Simulation summary

Q: What does r2SCAN meta-GGA give for Se substituting for P in Ca3BPO3 [P63/mmc] (1 in 6) (remark: doubtful: the moment doesn't fit the electron count, so bands are partly filled on this k-mesh)?
A: The net spin magnetisation per cell is 0.889 μB and the largest atomic spin magnetic moment is 0.026 μB.

Task: estimate the r2SCAN meta-GGA result for platinum incorporated on the palladium sublattice (Pt_{Pd}) in L12 VPd3 (on 1 of 24 sublattice sites) (remark: doubtful).
Answer: net spin magnetisation per cell 10.83 μB